r²SCAN molecular dynamics gives the recoil ejection of Cl from the surface of aluminum (110) (clean starting surface, added chlorine coverage 6.7 nm⁻²) (kick along the outward normal to the Cl atom, which has 1 Cl-Al bond to the surface and is outermost, 0.90 nm² cell at 0 K) (remark: this method missed its lab check on differences between elements' cohesive energies; the fragment may still share charge with the slab where its flight was stopped; from the kinematics of one elastic head-on hit from behind, so not a sputtering threshold) a binary-collision lower limit on the He ion energy needed for the threshold recoil of 13.1 eV, a binary-collision lower limit on the Ne ion energy needed for the threshold recoil of 5.18 eV, a binary-collision lower limit on the Ar ion energy needed for the threshold recoil of 4.80 eV, a binary-collision lower limit on the Kr ion energy needed for the threshold recoil of 5.73 eV, a binary-collision lower limit on the Xe ion energy needed for the threshold recoil of 7.15 eV and an electron beam energy at the knock-on threshold of 72.2 keV.